At the QSGW with the vertex level, GaGe2As (space group I-42d) shows a band gap by QSGW with the vertex of 0.67 eV and a least direct gap by QSGW with the vertex of 0.67 eV.
According to QSGW with the vertex, Ag2CdSnTe4 (space group I-42m) has a band gap by QSGW with the vertex of 0.80 eV and a least direct gap by QSGW with the vertex of 0.80 eV.